First-principles data

| crystal | space group | theory | result |
|---|---|---|---|
| LaPd2PtGe | No. 107 | DFT (r2SCAN) | interband ε_2 at 0.5 eV 71; interband ε_2 at 0.75 eV 45; interband ε_2 at 1 eV 33; interband ε_2 at 1.25 eV 29; interband ε_2 at 1.5 eV 22; interband ε_2 at 2 eV 17 |
| Fe4Zn | No. 69 | DFT (r2SCAN) | mean Bader basin volume V_Bader of Fe 11.9 Å3; mean Bader basin volume V_Bader of Zn 12.7 Å3 |